Y substituting for Mo in free-standing monolayer 2H-MoS2 was studied in r2SCAN+rVV10 (remark: such values missed their lab check), where its (−2/−1) defect level above the top of the valence band equals 1.85 eV, its (−2/−1) defect level below the bottom of the conduction band equals -0.08 eV and its absolute (-1/-2) transition level (vacuum level = 0) equals -4.31 eV. Within DFT-r2SCAN, an O atom (bonded to 1 In and 3 Zn; 3.69 Å from the defect) at an O vacancy (charge +2; the missing O was bonded to 2 In and 1 Ga; nearest metals Ga at 2.4 Å, In at 2.6 Å, Ga at 3.2 Å, In at 3.3 Å and Zn at 3.4 Å) in amorphous phase of In-Ga-Zn-O with 3:1:2 cation stoichiometry (remark: such values missed their lab check; a learned potential made the glass) is found to have a ¹⁷O quadrupolar coupling constant C_Q of 3.13 MHz and a quadrupolar asymmetry parameter η_Q of 0.20. Within LAK on r2SCAN geometries, an In atom (bonded to 5 O and 1 H; to 6 O without the defect; 1.89 Å from the defect) at an O vacancy holding one H (charge -1; as H on metal; the missing O was bonded to 1 In, 1 Ga and 2 Zn; nearest metals Zn at 1.4 Å, Ga at 1.6 Å, Zn at 2.3 Å, In at 2.4 Å and Ga at 3.4 Å) in amorphous phase of In-Ga-Zn-O with 1:3:2 cation stoichiometry (remark: such values missed their lab check, which had only other elements; a learned potential made the glass; it may ionize in a larger cell; metals trap two of the electrons, and in HSE06 such forms are almost never as stable as charge +1) is found to have a C_Q(¹¹⁵In) of -158 MHz. a 5-atom Co cluster on bare NiAl(110) (unreacted with the surface) was studied in r2SCAN+rVV10 (remark: this method missed its lab check), where its energy of the heaped or upright form less the flat-lying form equals 0.33 eV. Within DFT-r2SCAN, an H atom (neighbours Ga at 1.62 Å (which has 2 O), Zn at 1.75 Å (4 O); nearest O at 2.21 and 2.47 Å) at an O vacancy holding one H (charge -1; as H on metal; the missing O was bonded to 1 In, 1 Ga and 1 Zn; nearest metals In at 1.5 Å, Ga at 1.6 Å, Ga at 2.6 Å, Ga at 3.5 Å and Ga at 3.6 Å) in InGaZnO4 in the amorphous phase (remark: such values missed their lab check, which had only other elements; a learned potential made the glass; the structure isn't a minimum in HSE06; metals trap two of the electrons, and in HSE06 such forms are almost never as stable as charge +1) is found to have a ²H quadrupole coupling constant C_Q of 0.077 MHz and a quadrupolar asymmetry parameter η_Q of 0.33. Within transition-state theory on ωB97M(2)//PBE0-D3(BJ), the gas-phase reaction InH2I → InH + HI (remark: not checked against measurements) is found to have a log10 of the high-pressure-limit unimolecular rate constant k∞ in s⁻¹ at 200 °C of -6.9, a log10 of the high-pressure-limit unimolecular rate constant k∞ in s⁻¹ at 300 °C of -3.3 and a log10 of the high-pressure-limit unimolecular rate constant k∞ in s⁻¹ at 400 °C of -0.8. the elementary step BH2OC(CH3)(CHC(CH3)(O))(ads) → acac(ads) + BH2(ads) on the Ru(10-15) surface (acac: acetylacetonate) was studied in optB88-vdW//rev-vdW-DF2 (remark: not checked against measurements), where its Δ_rE for separately adsorbed species equals -0.23 eV. Within DFT-r2SCAN, a complex of a Mg dopant on a Si site and a Mg dopant on a Si site in β-silicon nitride (charge -2, C1 symmetry, local vibrational mode: the 2nd highest of 2 found about its light atoms, mostly of atoms other than the defect's Mg) (remark: the defect has a further local mode, which wasn't calculated; further local modes may be missing) is found to have an isotopic shift in harmonic frequency on replacing ¹⁴N with ¹⁵N at a site 1.92 Å from the defect's Mg of -25.0 1/cm. An oxygen divacancy in sinoite (disilicon dinitride oxide) (charge -1, spin 1/2, about Cs symmetry, nucleus: Si with 1 O at 1.64 Å and 3 N at 1.72 to 1.74 Å, 3.07 Å from the atom with the most spin, mean of 2 alike) was studied in DD-PBE0 on HSE06 geometries (remark: the isotropic part lacks core polarization), where its A_iso(²⁹Si) equals -14.8 MHz and its ²⁹Si dipolar hyperfine coupling T (A∥ = a_iso + 2T) equals -0.66 MHz. Within DFT-r2SCAN, an O atom (bonded to 3 In and 1 Zn; 3.77 Å from the defect) at interstitial H (charge -1; as a hydroxyl; nearest metals In at 2.3 Å, Zn at 2.4 Å, In at 2.5 Å, Zn at 2.5 Å and In at 2.7 Å) in amorphous phase of In-Ga-Zn-O with 4:1:1 cation stoichiometry (remark: not checked against measurements; a learned potential made the glass; it may ionize in a larger cell; metals trap two of the electrons, and in HSE06 such forms are almost never as stable as charge +1; without the cell's charged background, about 0.2 eV higher per unit of positive charge; with the core hole its sign may differ) is found to have an initial-state ΔBE(O 1s) vs. the O mean in the defect-free film of -0.17 eV and an O 1s binding energy shift without final-state effects, relative to the same atom in the absence of the defect of -0.03 eV. the reaction Ir(C2H4)2(Cp)* → Ir(C2H4)2* + (Cp)* on Ir(111) was studied in optB88-vdW//rev-vdW-DF2 (remark: this method puts whole depositions too far uphill), where its Δ_rE for separately adsorbed species equals -2.58 eV. Within rev-vdW-DF2 on r2SCAN+rVV10 geometries, single Rh atom on freestanding pristine monolayer 1H-MoS2 (remark: the same calculation in r2SCAN+rVV10 missed its lab check) is found to have an adsorption energy at the most stable site, relative to the isolated atom (positive = bound) of 3.29 eV and a transition-state energy relative to the isolated atom, for passage through the sheet of 0.72 eV. Within rev-vdW-DF2//r2SCAN+rVV10, the reaction La* + 3 F* + Hacnac(g) → La vacancy + LaF2(acnac)(g) + HF(g) (acnac = 4-iminopent-2-en-2-olate) at a top La atom (originally bonded to 9 F) on (0001)-oriented LaF3 surface (1.33 nm² cell) (remark: r2SCAN+rVV10 missed its lab check on which materials etch) is found to have an overall energy of reaction per atom etched of 5.38 eV. Within HISS, a Pd dopant on an Al site in sapphire (alumina) (net spin 2 μB at charge -1 and 1 μB at charge -2) (remark: this method missed its lab check) is found to have a (−2/−1) defect level above the top of the valence band of 6.35 eV and a (−2/−1) defect level below the bottom of the conduction band of 3.10 eV. A Si atom (bonded to 1 H at 1.51 Å and 4 N at 1.78 to 1.89 Å; bonded to the added H; 5.3 Å into the amorphous Si3N4 from the interface at the N face (000-1) of Al0.25Ga0.75N) at interstitial H (charge -1; 4.9 Å into the amorphous Si3N4 from the interface at the metal face (0001) of Al0.25Ga0.75N) in a stack of polar-oriented Al0.25Ga0.75N with Si3N4 overlayers was studied in DFT-HSE06 (remark: one small model of the interface), where its ground-state IAO charge of Si equals 1.25 e. Within DFT-HSE06, Al,Y-codoped polar orthorhombic (Pca2_1) Hf0.5Zr0.5O2 with Al on 3.12% and Y on 3.12% of the cation sites and compensating vacancies on 1.56% of the O sites (stress-free, one quasi-random Hf15Zr15AlYO63 cell, single domain, axis 1 the long one and 3 along the polarization as counted from fluorite) (remark: not checked against measurements) is found to have a piezoelectric charge constant d33 of -1.8 pm/V, a piezoelectric charge constant d31 of -5.2 pm/V, a piezoelectric charge constant d32 of -1.6 pm/V, a piezoelectric charge constant d15 of -4.2 pm/V, a piezoelectric charge constant d24 of 7.8 pm/V and an effective d33,f of a film clamped by its substrate, along c of -3.49 pm/V.